DFT results

r2SCAN+rVV10 run on unsupported 8-cation-layer Hf0.5Zr0.5O2 (011) slab cleaved from the monoclinic P21/c phase, ordered in alternate Hf and Zr planes, 2×1 simulation cell, zero adsorbate coverage (remark: not checked against measurements) finished: surface formation energy (mean of both faces) = 1.89 J m⁻², energy with respect to the bulk monoclinic (P21/c) phase = 553.7 meV per cation, absolute difference in E_vac between the top and bottom surfaces = 0.00 eV
r2SCAN+rVV10 run on vacuum-separated ZrO2 (101) slab containing 8 cation planes and constructed from the non-centrosymmetric orthorhombic structure (space group Pca2_1), polar axis: c, biaxial strain: -1.5%, adsorbates per 36 Å² cell: 1 OH⁻ (positive face) + 1 H⁺ (negative face) (remark: not checked against measurements) finished: surface formation energy (mean of both faces, relative to the equally strained crystal and free H2O at 0 K) = 1.35 J m⁻², energy relative to the bulk monoclinic (P21/c) phase without strain and free H2O at 0 K = 431.8 meV per cation, energy of the equally strained parent crystal relative to the unstrained bulk monoclinic (P21/c) phase = 53.3 meV per cation
one-shot HSE06 on r2SCAN+rVV10 orbitals and geometries run on a free-standing (101) film of 5 cation layers cut from tetragonal (P42/nmc) HfO2, indexed on a 3.6 × 3.6 × 5.2 Å cell, with 6 H2O taken up on each face per 45 Å² cell (remark: the same calculation in r2SCAN+rVV10 missed its lab check) finished: surface formation energy (mean of both faces, relative to the crystal and free H2O at 0 K) = -0.59 J m⁻², integral adsorption energy per H2O, starting from the uncovered film (negative for exothermic uptake) = -0.835 eV